Calculated properties

Calculations on a surface O atom (bonded to Zn and Ga, and to Si of the adsorbate; 0.4 Å below the adsorbate-free surface's top heavy atom) beside reacted SiHCl3 (split into Cl2HSi (on O) and Cl (on Ga)) on amorphous InGaZnO₄ with a surface OH density of 6.9 nm⁻² (coverage 0.86 per nm²) with r²SCAN+rVV10 (remark: one small patch, and a learned potential made the glass; the surface is metastable, as it has a lower form; other products may be lower) yield a bond distance R(O–Zn) of 1.95 Å, a bond distance R(O–Ga) of 2.09 Å and a distance from surface O to the bonded Si atom of the adsorbate of 1.60 Å.
Calculations on a surface O atom (bonded to Zn, and to Zr of the adsorbate; 0.5 Å above the adsorbate-free surface's top heavy atom) beside the adsorbed product of the step O-H* + ZrCl4 → O-ZrCl3* + HCl on ZnO(0001) (wurtzite, hydroxylated, 5.6 bridging OH/nm²) (coverage 0.92 per nm²) with r²SCAN+rVV10 (remark: the slab has an unscreened polarization field; the product may have lower forms) yield a bond distance R(O–Zn) of 1.93 Å and a distance from surface O to the bonded Zr atom of the adsorbate of 1.83 Å.